DFT results

gas-phase ion-pair formation e⁻ + InMe2(dmp) → InMe(dmp)⁺ + CH3⁻ + e⁻, dmp: 3-dimethylaminopropyl | B2GP-PLYP-D3(BJ)//ωB97X-D3(BJ) (remark: not checked against measurements) | thermodynamic threshold (T = 0 K) 7.65 eV
reaction Fe(CO)$_3$(NH$_3$)(g) + e⁻ → Fe(CO)$_3$(g) + NH$_3$⁺(g) + 2e⁻ | r²SCAN-D4//ωB97X-D3(BJ) (remark: not checked against measurements) | thermodynamic threshold (T = 0 K) 11.27 eV